Simulation summary

Task: estimate the DFT (r2SCAN) result for one Cl atom replacing one O atom in amorphous In-Ga oxide (In:Ga atomic ratio 1:1) (at an O site with original bond lengths of 1.84 and 1.84 Å (Ga–O) and 2.18 Å (In–O)) (remark: a learned potential made the glass; not checked against measurements; one site in one model; the ion has left its site, so it's more like an interstitial near a neutral vacancy).
Answer: transition level ε(+/-) measured down from the CBM -0.81 eV